compound, symmetry, case, method, minimum F–Ti interatomic distance in charge state +1 [Å], off-centre displacement of the F atom at charge +1 [Å], minimum F–Ti interatomic distance in charge state 0 [Å], off-centre displacement of the F atom at charge 0 [Å]
rhombohedral BaTiO3, R3m, F on O's site, DD-RSH-CAM, 2.18, 0.05, 2.12, 0.01